Simulation summary

| Formula | Symmetry | System | Method | Remark | Result |
|---|---|---|---|---|---|
| MnGa₂S₃Te | #1 | neutral vacancy on the S sublattice (VS) (site 2 of 3), 35-atom cell | PBEsol | - | total spin magnetic moment of the cell 25 μB; maximum local spin moment 4.128 μB |
| Ga₅PAs₂Sb₂ | #8 | (010) slab, 8.2 Å film | PBEsol+D3(BJ) | - | ionization potential (IP) 4.8 eV |
| Ca₂MgAsSb | #36 | Na incorporated on the Ca sublattice (NaCa) (9-fold site), 1 in 12 | HSE06 | - | energy of substitution 2.1 eV |
| YSc₂N₃ | #63 | - | PBEsol | - | conduction-band effective mass 0.34 m₀ |
| MgOsO₄ | - | (010)-oriented film, about 13 Å thick ({110} on the underlying tetragonal axes), with Se for the outermost O | r2SCAN | doubtful: the result may have an error that comes from the set-up or the analysis | maximum local spin moment 0.893 μB |
| Ca₂PdAu | #11 | (010) slab, 6.7 Å film | PBEsol | - | near-Fermi-level density of states (DOS, window half-width ≈ 0.2 eV) 0.578 states/eV per atom |
| Nb₃VGa₂C₂ | #156 | (112̄0) slab, 6.1 Å film | HSE06 | - | vacuum work function 3.6 eV |
| ordered GeSe₀.₂₅Te₀.₇₅ | #26 | Sb incorporated on the Ge sublattice (SbGe) (next to 1 Se), 12.5% Sb | r2SCAN | - | cell parameter a 8.274 Å; b-axis length 4.352 Å; unit-cell parameter c 12.12 Å; ⟨dNN⟩ at the dopant site 3.052 Å; lattice volume change on a per-atom basis 0.472 % |
| Pt₇Sn₃ | #12 | - | PET-OMat-S (machine-learned potential) | - | modulus of rigidity (Hill average) 42.79 GPa; isotropic Young's modulus in the Voigt–Reuss–Hill (VRH) scheme 117.8 GPa; isotropic Poisson ratio (VRH) 0.376; polycrystalline longitudinal sound velocity 3.616 km s⁻¹; transverse elastic wave velocity in the polycrystal 1.611 km s⁻¹; θD^el 209.1 K |
| NaGeP | P3m1 | neutral Ge-on-P antisite, 72-atom cell, from the pure elements | r²SCAN+D3(BJ)-ATM | - | formation energy 1.3 eV |
| SnPt₂S₄Se₂ | #156 | - | HSE06+D3 | - | theoretical maximum gap around the Fermi energy 1.246 eV; theoretical HOMO-LUMO gap 1.246 eV |
| Ta₂Ni₂GeSi | #26 | (010) slab, 21.2 Å film | r2SCAN | - | vacuum work function 4.3 eV |
| W₃B₂ | #127 | - | PBEsol | - | formation energy -0.3 eV atom⁻¹ |
| Ca₅MnP₄ | #8 | - | r²SCAN+rVV10 | not the ground state | maximum local spin moment 4.221 μB |
| La₃Pt₂CuIn₃ | #189 | (101̄0) slab, 13.3 Å film | HISS | - | vacuum work function 2.7 eV |
| Mg₂AlGaTe₂Se₃ | #12 | - | PET-OMAD-S+D3(BJ) (machine-learned potential) | - | formation energy -0.7 eV atom⁻¹ |